{"compound": "8H-silicon carbide", "space_group": "P63mc", "method": "DD-r²SCANH", "calculated maximum gap around the Fermi energy [eV]": 3.066, "calculated HOMO-LUMO energy gap ΔEHL [eV]": 3.066, "measured": "band gap 2.86 eV (8H, indirect, exciton gap)"}